Crystal; Space group; Case; Functional; Remark; Result
bare Cu(111); -; ordered monolayer of the thiol C7H8S (R-SH → RS* + ½ H2, R = benzyl), 5.21 molecules per nm², 2 per cell; rev-vdW-DF2; "this kind of calculation missed its lab check; without the metal adatoms that real thiolates bind; such changes were mostly too negative"; ΔWF upon coating -1.29 eV
Pca2_1 Hf0.5Zr0.5O2(001) ferroelectric capacitor with Si-terminated CoSi2(001) electrodes under short-circuit boundary conditions; -; single-domain ordered alloy with 10 cation layers, abrupt contacts to fluorite-type CoSi2 strained to the film's lattice, zero of polarization at cubic fluorite; r2SCAN+rVV10; "not checked against measurements; the electrode is strained by up to 5.1%"; electric field across the film thickness (negative when opposing the polarisation) -0.2 MV/cm
clean (110)-oriented NiAl surface; -; Zn atom (bonded to 2 C, and to 2 Al of the surface) of intact adsorbed ZnMe2, adsorption density 1.08 nm⁻²; RPBE ΔSCF on r2SCAN+rVV10 geometries; "not checked against measurements; at best metastable, as a reacted form is lower"; core-level Zn 2p3/2 binding-energy shift (relative to Zn bonded to 2 C in gaseous ZnMe2, after adding the adsorbate-free surface's work function) -2.73 eV
rock-salt-structured MgO with Mg-site Be substitution (4 in 16 f.u.); -; pseudomorphic (111) film on VN, one SQS supercell, P1 symmetry; HSE06 on r2SCAN+rVV10 geometries; "not checked against measurements; for one orientation of the dopants"; calculated E_g 6.5 eV
splitting of chemisorbed SiHF into adsorbed SiF and a hydrogen adatom on Si-terminated MoSi2(112) with the tetragonal structure; -; -; harmonic transition-state theory on rev-vdW-DF2; "this method missed its lab check on barriers; the surface itself rearranges"; "log10 of the forward rate constant in s⁻¹ at 200 °C 5.9; log10 of the forward rate constant in s⁻¹ at 300 °C 7.0; log10 of the forward rate constant in s⁻¹ at 400 °C 7.8; log10 of the backward rate constant in site⁻¹ s⁻¹ at 300 °C and unit coverages 6.0"
a-In-Zn-O (cation ratio In:Zn = 1:5); -; "Zn atom (neighbours O at 1.92, 1.96, 2.05 and 2.11 Å; H at 2.23 Å; nearest metal Zn at 2.97 Å; 2.23 Å from the defect) at interstitial H (charge 0; as H on metal; nearest metals Zn at 1.7 Å, Zn at 2.2 Å, Zn at 2.6 Å, In at 2.6 Å and Zn at 2.6 Å)"; r2SCAN; "a learned potential made the glass; the isotropic part lacks core polarization; this form is never the stable one in HSE06"; "A_iso(⁶⁷Zn) -19.2 MHz; ⁶⁷Zn hyperfine tensor eigenvalue closest to zero -18.1 MHz; ⁶⁷Zn hyperfine tensor eigenvalue of second-largest magnitude -18.2 MHz; largest-magnitude principal value of the ⁶⁷Zn hyperfine tensor -21.2 MHz"
bare anatase TiO2(101); -; etch step CF4(g) → CF3 (on 1 O) + F (on 1 Ti) (CF4 breaking its C-F bond), 1.16 nm² cell; ωB97M-V//r2SCAN+rVV10; not checked against measurements; "activation energy from the adsorbed state 2.64 eV; apparent activation barrier relative to the separated reactants 2.35 eV; reverse reaction barrier 3.69 eV; effective activation energy E_a,eff (largest uphill climb from any state to a later one) 2.64 eV"
fluorinated w-ZnO(10-10) (11.9 F/nm²); -; reaction ZnCl2* → Zn vacancy + ZnCl2(g) at a top Zn atom (originally bonded to 4 F and 1 O), simulation cell with a 1.34 nm² cross-section parallel to the surface; ωB97M-V//r2SCAN+rVV10; "not checked against measurements; a state may be metastable; the surface is metastable, as it has a lower form"; desorption energy of the etching product 2.34 eV
wurtzite GaN; P63mc; Al on Ga's site next to O on N's site, charge +1, atom: Al with 3 N at 1.87 to 1.88 Å and 1 O at 1.90 Å, part of the defect; r2SCAN; -; ground-state Bader charge of Al 2.42 e
bulk InAs (F-43m) in which 1.56% of the indium sites are occupied by beryllium (impurity density 2.8×10²⁰ cm⁻³); -; ordered neutral dopants, r2SCAN+rVV10 lattice parameters of the pristine host, spin-orbit coupling neglected; r2SCAN; not checked against measurements; free-hole-to-acceptor ratio p/N_A 1
beta-Ga2O3; C2/m; Te_O center, oxygen site having 3 gallium neighbours, mean distance 1.91 Å, excess of spin-up over spin-down worth 0 μB at charge +6 and 1 μB at charge +5, charge +6 relaxed to a metastable form; r2SCAN; "it has rearranged away from the named sites; the same atoms are lower as another defect; one charge is never the lowest (negative U); an unsure charge correction; the host also self-traps holes; such energies were too low in their lab check"; vertical optical ionization energy, hole to the valence band, initial charge state +6 2.05 eV
Al; Fm-3m; Bi on Al's site at the 1/2⟨110⟩ edge dislocation, Burgers vector 1/2⟨110⟩, line along ⟨112⟩, glide plane (111), one defect per 9.8 Å of line; PBEsol; -; "Bi nearest-neighbour distance at the dislocation core 2.89 Å; net charge of Bi at the dislocation core from Löwdin population analysis 0.29 e; distance r from the core center, most stable site 1.7 Å; Voronoi excess volume of its most favourable core site before segregation 7.5 %"